Calculated properties

| formula | space group | system | theory | remark | result |
|---|---|---|---|---|---|
| a 4-atom Nb cluster on Cu(111) | - | lowest form found, unreacted with the surface | PBEsol | the same calculation in r2SCAN+rVV10 missed its lab check; the program warned about an electronic state | binding energy per atom relative to free atoms (positive = bound) 6.10 eV |
| amorphous InGaZnO4 cooled from the melt at 3 K/ps | - | O atom (neighbours Ga at 2.04 Å (which has 5 O), In at 2.09 Å (5 O), In at 2.19 Å (6 O), In at 2.32 Å (4 O); 2.78 Å from the defect) at an O vacancy (charge +1; the missing O was bonded to 1 In, 1 Ga and 1 Zn; nearest metals In at 2.0 Å, Zn at 2.0 Å, Ga at 2.6 Å, Ga at 3.2 Å and In at 3.8 Å) | HSE06 on r2SCAN geometries | not checked against measurements; a learned potential made the glass; it may ionize in a larger cell; this form is never the stable one in HSE06 | Fermi contact coupling A_iso of ¹⁷O -62.8 MHz; principal value of A(¹⁷O) with the smallest magnitude -56.7 MHz; intermediate-magnitude principal value of the ¹⁷O hyperfine tensor -56.7 MHz; principal value of A(¹⁷O) with the largest magnitude -75.0 MHz |
| dimerized Si0.5Ge0.5(100)-(2×1) with all dimer atoms singly capped by hydrogen | - | etch step (*GeH)(*Si)2Si(OH) + H2O(g) → (*Si)2Si(OH)2 + *GeH2 (H2O breaking the Si-Ge dimer bond), central Si, starting bonds to O/Si/Si/Ge = 1.66/2.35/2.36/2.47 Å, dissociation of the 2.47 Å bond, 1.22 nm² per cell | r2SCAN+rVV10 | its k-points omit Γ, so the gap may be too wide; one random arrangement of the alloy | vacuum-aligned HOMO level of the starting slab -4.98 eV; lowest unoccupied level of the slab relative to the vacuum level before reaction -3.36 eV |
| diamond cubic elemental silicon | - | boron on a lattice site paired with an interstitial manganese atom, charge 0, spin 2, about Cs symmetry, nucleus: Si with 1 B at 2.08 Å and 3 Si at 2.39 Å, 4.32 Å from the atom with the most spin | HSE06 | - | ∫(ρ↑ − ρ↓) dV over the atom's Voronoi cell 0.006 electrons; s-projected spin magnetization within the atom's PAW sphere 0.004 electrons; local p-channel spin population (PAW-sphere projection) 0.001 electrons; d-orbital spin population in the atom's PAW sphere 0.001 electrons |
| isolated neutral Ga–Re atom pair | - | lowest-energy electronic solution found, vs. two non-interacting atoms | scalar-relativistic Hartree-Fock | not checked against measurements | interatomic potential at 0.8 Å 461.4 eV; interatomic potential at 0.9 Å 280.8 eV |
| Au on Ti's site in amorphous Ti42C17N41 | - | mean over sites | r²SCAN | not checked against measurements; a learned potential made the glass; some hops differ from the host atom's; some hops don't start from their lowest state; sites were chosen for an easy hop of the host's atom | energy gained on bringing a Ti vacancy from far away to a neighbouring site 0.40 eV |
| HfCp(NMe2)3 adsorbed on a free monolayer of WSe2 | - | coverage 0.66 per nm², intact | HSE06-D3//r2SCAN+rVV10 | not checked against measurements | adsorption energy, defined as E(adsorbate/surface) − E(surface) − E(free adsorbate) -1.16 eV |
| ordered Hf0.5Zr0.5O2 | Pc | gallium substitutional on hafnium, ordered alloy, ground-state structure in each charge state | DD-r2SCAN | not checked against measurements | relaxation volume in charge state -1 with the Fermi level at the valence band maximum -0.5 Å^3; ΔV_rel (q = -1, EF = EC) -2.6 Å^3; change in formation energy per unit tensile biaxial strain in the (001) plane for charge state -1 with the Fermi level at the valence band maximum 14 meV/%; formation energy strain slope, uniaxial tension ∥ [100], q = -1, EF − E_VBM = 0 1 meV/% |
| scandium trialuminide (Al3Sc) | Pm-3m | bound F–vacancy pair, with the vacancy on the Sc site, | PBEsol on rescaled r2SCAN geometries | not checked against measurements | log₁₀ cv for 50% F trapping at 100 °C (cv in vacancies per host atom) -13.1; log₁₀ cv for 50% F trapping at 400 °C (cv in vacancies per host atom) -7.5; log₁₀ cv for 50% F trapping at 800 °C (cv in vacancies per host atom) -4.8 |
| glassy Ga2O3 | - | O atom (bonded to 3 Ga; 2.24 Å from the defect) at an O vacancy (charge 0; the missing O was bonded to 3 Ga; nearest metals Ga at 1.1 Å, Ga at 1.7 Å, Ga at 2.6 Å, Ga at 3.1 Å and Ga at 3.5 Å) | r²SCAN | not checked against measurements; a learned potential made the glass; with the core hole its sign may differ | initial-state O 1s binding energy relative to the average for oxygen in the defect-free film 0.30 eV; O 1s binding energy shift in the initial-state approximation, relative to the same atom without the defect 0.32 eV |
| gas-phase reaction CH3CH(CH3)NCCH2 → CH3CHCH2 + CH2CNH | - | - | r2SCAN-D4//ωB97M-V | the same calculation in ωB97M-V missed its lab check on main-group barriers | transition-state enthalpy relative to reactants at 298 K, one step 234.6 kJ mol⁻¹ |
| Ru(cyclo[CCHCHCHCH]) adsorbed on Ru(0001) precovered with 3.9 CN per nm² | - | supercell area of 1.02 nm² | rev-vdW-DF2 | this method missed its lab check on clean surfaces | reaction energy of formation from solid ruthenium, gaseous CH4 and gaseous H2 5.24 eV |
| dissociative electron attachment to gas-phase AlI2 yielding AlI⁻ + I | - | - | PBE0-D3(BJ)//ωB97X-D3(BJ) | not checked against measurements | minimum energy thermochemically required for the reaction at 0 K 1.25 eV |
| the reaction EtCpH* → (EtCp)* + H* on Al/Ni-terminated NiAl(110) | - | EtCpH: 1-ethylcyclopentadiene | optB88-vdW//rev-vdW-DF2 | not checked against measurements | reaction energy relative to isolated adsorbed species, without coadsorbate interactions -0.04 eV |
| indium gallium oxide (amorphous, 3 In per 1 Ga) | - | In atom (bonded to 6 O; to 5 O without the defect; 3.88 Å from the defect) at interstitial H (charge +1; as a hydroxyl; nearest metals In at 2.6 Å, In at 2.7 Å, In at 2.8 Å, In at 2.9 Å and In at 3.0 Å) | HSE06 on r2SCAN geometries | such values missed their lab check, which had only other elements; a learned potential made the glass; includes a lasting rearrangement of the glass | indium-115 quadrupolar coupling C_Q 301 MHz |
| MgZr2 | R-3m | r2SCAN structure | HSE06 | - | ⟨vF⟩ 5.96 ×10⁵ m/s |